- Pb3S2Se (space group P-3m1, trigonal), biaxially strained by +1.6% in the (0001) plane: PBE (remark: doubtful: so small a gap may close between the k-points) computed bandgap energy 0.03 eV
- ZrTi2N3 (space group P-3m1, trigonal), +3% (10-10) biaxial strain, out-of-plane dimension fixed: PBEsol ⟨dNN⟩ 2.167 angstrom, minimum distance from N to its nearest neighbors 2.147 angstrom, maximum first-shell N–neighbour separation r_max 2.289 angstrom
- Hf4CN3 (space group C2/m), +3% biaxial strain in the (001) plane: CHGNet 0.3.0 (machine-learned potential) strain energy per atom 18.13 meV/atom, ⟨σ∥⟩ (tension positive) 8.424 GPa
- Ti2N2O (space group Cmc21, orthorhombic), +0.5% [100] uniaxial strain: LDA cell volume per atom 15.9 Å^3/atom
- Ge2Sb2SeTe4 (space group Cm, monoclinic): PBEsol lattice parameter along the a axis 13.27 angstrom, lattice parameter b 5.950 angstrom, cell length c 9.340 angstrom, density 6.187 g cm⁻³, ⟨dNN⟩ 2.814 angstrom, conventional unit cell angle β 134.6 deg
- ordered W0.5Mo0.5O2 (space group Cm, monoclinic), P = 4 GPa: r2SCAN+rVV10 (remark: doubtful) CBM effective mass 0.64 m0
- TiMo2N3 (space group P63/mmc): PBE formation enthalpy -0.77 eV/atom
- TiO2 (space group P42/nmc), at 8 GPa: PBEsol volumetric change -4.385 %
- rock-salt TiN (space group Fm-3m): PBE C44 164.5 GPa, Voigt-Reuss-Hill Poisson ratio ν_VRH 0.226, polycrystalline P-wave velocity 9.931 km s⁻¹, polycrystalline transverse sound velocity 5.912 km s⁻¹, ΘD (elastic) 916.4 K [experiment: C44 163 GPa (cubic), Poisson's ratio 0.25, longitudinal speed of sound 9.4 km/s (Brillouin scattering), transverse speed of sound 5.72 km/s (Brillouin scattering), Debye temperature 636 K (rock-salt (B1))]
- rock-salt PbTe: LDA (VWN) computed bandgap energy 0.72 eV [experiment: band gap 0.3 eV (rock-salt)]
- C15 CaPt2: revTPSS DOS within ~0.2 eV of EF 0.706 states/eV per atom
- BaI2 (space group Pnma): PBE CBM effective mass 0.58 m0